First-principles data

w-GaN:Sc with Sc at 41.7% of cation sites, (0001) film at +2% biaxial strain, one quasi-random Ga28Sc20N48 cell
functional: r²SCAN
remark: not checked against measurements
static permittivity perpendicular to c (at fixed strain): 11.42
static permittivity along c (at fixed strain): 15.81

InGaZnO4 (P2/m), Hf on In's site next to interstitial O, Ga and Zn ordered in rows, charge 0, spin 1/2, on the In site with 6 O at a mean 2.19 Å, about Cs symmetry, nucleus: O with 1 O at 2.02 Å, 1 Zn at 2.07 Å, 1 Hf at 2.08 Å and 1 In at 2.08 Å, part of the defect and with the most spin, mean of 2 alike
functional: r2SCAN on HSE06 geometries
remark: this charge is never the stable one; in a test radical the isotropic part was over 25% off the all-electron value
isotropic ¹⁷O hyperfine coupling a: -89.0 MHz
axial ¹⁷O hyperfine coupling b (A∥ = a + 2b): -79.8 MHz

pseudomorphic In0.5Ga0.5As on InP(001), mean line of the regular As atoms inside the In0.5Ga0.5As in a stack
functional: PBEsol ΔSCF on HSE06 geometries
remark: one small model of the interface; the alloy is an ordered stand-in
difference of the As 3d binding energy from that of gaseous AsH3 (the solid's counted from the valence band maximum of In0.5Ga0.5As, and the gas's from the vacuum level): -8.05 eV

the gas-phase dissociation Si(CH2tBu)(OMe)3 → Si(CH2tBu)(OMe)2 + OCH3
functional: B2GP-PLYP-D3(BJ)//ωB97X-D3(BJ)
remark: not checked against measurements
bond dissociation energy at 0 K: 5.23 eV